DFT results

## YSbO4 in C2/c, monoclinic
r2SCAN meta-GGA results
n-type DOS effective mass: 0.43 m₀
conduction band effective density of states N_c at 300 K: 7e+18 cm⁻³
energy distance from the lowest conduction band to the next: 1.26 eV
effective mass of a hole (m*_h): 3.7 m₀
m_h* (DOS): 4.4 m₀
effective density of states for holes at T = 300 K: 2.3e+20 cm⁻³

## Ca6RhAu2 in P-62m, hexagonal
r2SCAN meta-GGA results
real part of the relative permittivity at 633 nm: -7.9
imaginary part of the relative permittivity at 633 nm: 12

## Gd(IO3)3 in P21/c, monoclinic
r2SCAN meta-GGA results
energy above the ground-state hull: 5 meV per atom
cohesive energy: 3.60 eV per atom
theoretical density: 5.56 g cm⁻³
formation energy E_f calculated with spin–orbit coupling (SOC): -1.020 eV per atom
experimental value: density 5.7 g/cm³ (single crystal); Gd(IO3)3 (phase not stated): formation enthalpy -327 kcal/mol (298 K)

## CoPtGe in P21/m, monoclinic
r2SCAN meta-GGA results
magnetisation μ_0M: 0.40 T
electron spin polarisation at ε_F: -47 %

## BiTiSe2 in P2/c, monoclinic
HSE06 hybrid DFT results
max. abs. magnetic moment per Ti atom (within atomic spheres): 0.69 μB

## MgMn4O8 in R-3m, rhombohedral
r2SCAN+U results
elastic tensor component C11: 285 GPa
elastic tensor component C12: 79.3 GPa
elastic tensor component C13: 45.5 GPa
elastic tensor component C33: 128 GPa
elastic tensor component C44: 46.4 GPa
elastic tensor component C14: -1.0 GPa

## PaOSeI in R3m
r2SCAN shifted to the HSE06 gap + spin-orbit coupling results
RI (long-wavelength limit): 2.96
high-frequency dielectric constant: 8.79
index of refraction n for 589 nm light: 3.42
optical birefringence (λ → ∞): 0.187
birefringence at 589 nm: 0.303
energy at which direct absorption first reaches 1 per micrometre: 1.27 eV

## Mg2Pd9Au in P4/mmm, tetragonal
r2SCAN meta-GGA results
Pd 4d electron count per atom (filled states): 9.4
E_F-referenced center of mass of the occupied Pd 4d partial DOS: -2.47 eV
Au 5d electron count per atom (filled states): 9.7
E_F-referenced center of mass of the occupied Au 5d partial DOS: -4.18 eV

## PtZn5 in Cmmm, orthorhombic
r2SCAN meta-GGA results
imaginary part of the interband dielectric function at 3 eV: 10
imaginary part of the interband dielectric function at 5 eV: 6.6

## VAl28 in I-43m
r2SCAN meta-GGA results
formation energy: 0.1 eV per atom

## CuMg2InS4 in I-42m, tetragonal
r2SCAN meta-GGA results
abs(C_Q) for Mg: 0.426 MHz
highest-frequency Mg NQR line: 0.128 MHz
In-site V_zz: 0.75 ×10²¹ V/m²
In-site field-gradient asymmetry parameter: 0.00
abs(C_Q) for In: 14.1 MHz
highest-frequency In NQR line: 2.35 MHz

## MnRuAs4 in P2/m, monoclinic
r2SCAN meta-GGA results
elastic tensor component C46: 3.3 GPa